Simulation summary

gaseous Ge(O)H2, name: dihydridooxogermanium
functional: binary-encounter-Bethe (BEB) theory on G0W0 levels//ωB97X-D3(BJ)
remark: this method missed its lab check
maximum total electron-impact ionization cross section: 6.02 Å²

diffusion of the interstitial C along the coincidence interface of Al3Sc(111) with N-terminated WC-type TaN(0001), 1:4 coincidence cell, rotation angle 0°, TaN strained by -1.6% and -1.6%
functional: GGA-PBEsol
remark: the same calculation in r2SCAN missed its lab check; an idealized interface
migration barrier along [101̄]: 1.33 eV
migration barrier along [1̄21̄]: 1.33 eV
lowest-direction migration energy relative to bulk: -0.58 eV
migration barrier in the easiest direction minus the bulk's, plus the segregation energy: -0.65 eV